- film of Cs$_{2}$Se$_{3}$(010) on rhombohedral CuAlO$_{2}$(01$\bar{1}$2): r2SCAN+rVV10 ideal work of separation (W$_{sep}$) 0.469 J/m2, shortest film–substrate distance 2.69 Å, dipole-induced potential shift at the interface -2.52 eV
- Si(100) on a tetragonal ZrO$_{2}$(001) substrate, lattice match 2: r2SCAN+rVV10 with HSE06 band edges valence band discontinuity ΔE$_{v}$ (positive if higher in Si) 4.12 eV, conduction band discontinuity ΔE$_{c}$ (positive if higher in Si) -0.453 eV [experiment: the interface of Si with ZrO2: valence band offset 3 eV (Si's edge is the higher, ultrathin film on Si, X-ray photoemission), conduction band offset 2 eV (ZrO2's edge is the higher, film, about 1.2 nm SiO2 layer at interface, electron photoinjection)]
- Os(0001)/SrHfO$_{3}$(001) interface: r2SCAN+rVV10 vertical distance across the interface 1.69 Å
- SrCa2O3 (space group P-3m1): DD-r2SCANH with spin-orbit coupling calculated bandgap 6.36 eV